O4 Pb1 Ti1 (Pca21)
functional: r2SCAN+rVV10
V/N: 12 Å³/atom

Ge4 La5 Y1 (R3)
functional: r2SCAN meta-GGA
remark: the magnetic order is undecided
magnetic moment: 0.1 μB per atom

ZnHfN (P3m1)
functional: r2SCAN meta-GGA
calculated Eg: 0.0 eV

Mn1 Nb15 O11 (P4/mmm)
functional: r2SCAN meta-GGA
magnetic moment: 0.0 μB per atom

As4 Ge3 Mg1 Ni1 (P-1), spin-restricted
functional: r2SCAN+rVV10
enthalpy of formation: -0.2 eV atom⁻¹

O7 Y2 Zr2 (P-1)
functional: r2SCAN meta-GGA
V/N: 13 Å³/atom

Cu3 Ni1 O6 (R-3)
functional: r2SCAN+U
magnetic moment: 0.1 μB per atom

Ge1 O6 Sn2 (P4222)
functional: r2SCAN+rVV10
magnetic moment: 0.0 μB per atom

Ni2O2·H2O (P-1)
functional: r2SCAN+U+rVV10
maximum atomic magnetic moment μ_max: 1.65 μB
volume magnetization μ0M: 0.00 T
E(lowest non-FM order) − E(FM): -100 meV per magnetic atom

Fe1 Ge1 La1 Si1 (Cmcm), (150) slab
functional: r2SCAN meta-GGA
γ_surf: 0.9 J/m²

Ba4CuN3 (P2/m)
functional: r2SCAN meta-GGA
enthalpy of formation: -0.5 eV atom⁻¹

O4 S1 Sr2 W1 (Pbcm)
functional: r2SCAN meta-GGA
V/N: 19 Å³/atom

Al1 Ba1 Hf1 (Pmmm)
functional: r2SCAN meta-GGA
maximum atomic magnetic moment μ_max: 0.10 μB
volume magnetization μ0M: 0.01 T
spin polarization ratio at the Fermi energy (absolute value): 17 %

Ag1 F4 Tl1 (P21/c)
functional: r2SCAN meta-GGA
bulk modulus K: 61 GPa

Cr1 O6 Ru1 Sm1 Sr1 (P21)
functional: r2SCAN meta-GGA
remark: 4f moments left out
magnetic moment: 0.0 μB per atom

Ag2 Bi1 Ge1 O5 (P21/c)
functional: r2SCAN+rVV10
V/N: 14 Å³/atom